Calculated properties

According to r2SCAN, of the electrons alone, tetragonal thallium barium tin selenide (Tl2BaSnSe4) (I-42m, no. 121) has a refractive index of 2.746 and a birefringence Δn of 0.171. At the r2SCAN, of the electrons alone, at long wavelengths level, orthorhombic sodium dysprosium titanium oxide (NaDyTi2O6) (Pmc2_1, no. 26) shows a refractive index of 2.299 and a birefringence Δn of 0.056. At the r2SCAN, of the electrons alone, at long wavelengths level, monoclinic HfLuO3F (P2_1, no. 4) shows a refractive index of 1.970 and a birefringence Δn of 0.107. According to r2SCAN, of the electrons alone, at long wavelengths, Cs2LiTlF6 (Fm-3m) has a refractive index of 1.581 and a birefringence Δn of 0.000.